First-principles data

| Formula | Case | Functional | Remark | E − E_Pca2_1 [meV per formula unit] |
|---|---|---|---|---|
| tetragonal (P42/nmc) HfO2 doped with Sn on 3.12% of the cation sites, plus uncompensated vacancies on 1.56% of the O sites | stress-free, one quasi-random Hf31SnO63 cell | LDA | the same calculation in r2SCAN+rVV10 missed its lab check | 53.2 |
| antipolar orthorhombic (Pbca) Hf0.5Zr0.5O2 with Gd on 12.5% of the cation sites and Nb on 12.5% of the cation sites | stress-free, one quasi-random Hf12Zr12Gd4Nb4O64 cell | PBEsol | not checked against measurements | -9.0 |
| nonpolar Pbcn phase of HfO2 with 3.12% cation-site V and 1.56% anion-site N substitution | stress-free, one quasi-random Hf31VO63N cell | PBEsol | not checked against measurements | 49.8 |
| P42/nmc-phase ZrO2 whose cation sites are 6.25% Fe and whose O sites are 1.56% vacant, the vacancies compensating the dopant | stress-free, one quasi-random Zr30Fe2O63 cell | r2SCAN | the same calculation in r2SCAN+rVV10 missed its lab check | 9.3 |
| antipolar orthorhombic (Pbca) HfO2 with Zr on 25% of the cation sites, with the dopants filling adjacent cation planes in turn, normal to the polar phase's a axis | stress-free, Hf24Zr8O64 cell | PBEsol | not checked against measurements | -15.4 |
| antipolar orthorhombic (Pbca) Hf0.5Zr0.5O2 with Y on 6.25% of the cation sites, Sc on 6.25% of the cation sites and compensating vacancies on 3.12% of the O sites | stress-free, one quasi-random Hf14Zr14Y2Sc2O62 cell | PBEsol | not checked against measurements; the polar phase is strongly distorted | 1.6 |
| tetragonal (P42/nmc) ZrO2 with La on 12.5% of the cation sites, Ce on 6.25% of the cation sites and compensating vacancies on 3.12% of the O sites | stress-free, one quasi-random Zr26La4Ce2O62 cell | LDA | the same calculation in r2SCAN+rVV10 missed its lab check; the polar phase is strongly distorted; the tetragonal cell is distorted, and is tetragonal only on average | -31.4 |
| monoclinic (P21/c) HfO2 with uncompensated vacancies on 3.12% of the O sites | stress-free, Hf32O62 cell | r2SCAN+rVV10 | not checked against measurements | -35.2 |
| Pbcn-phase Hf0.5Zr0.5O2 with In and Ta substituting 6.25% and 6.25% of the cations, respectively | stress-free, one quasi-random Hf14Zr14In2Ta2O64 cell | PBEsol | not checked against measurements | 64.7 |
| non-polar orthorhombic (Pbcn) HfO2 with Ta on 12.5% of the cation sites and compensating vacancies on 3.12% of the cation sites | stress-free, one quasi-random Hf27Ta4O64 cell | HSE06 on r2SCAN+rVV10 geometries | not checked against measurements | -34.3 |
| antipolar o-ZrO2 (Pbca) with 9.38% of cation sites occupied by Al and 9.38% by V | stress-free, one quasi-random Zr26Al3V3O64 cell | HSE06 on r2SCAN+rVV10 geometries | not checked against measurements; the polar phase is strongly distorted | 56.0 |
| P42/nmc-phase HfO2 whose cation sites are 18.8% Sb and whose O sites are 4.69% vacant, the vacancies compensating the dopant | stress-free, one quasi-random Hf26Sb6O61 cell | LDA | the same calculation in r2SCAN+rVV10 missed its lab check; the tetragonal cell is distorted, and is tetragonal only on average | -19.6 |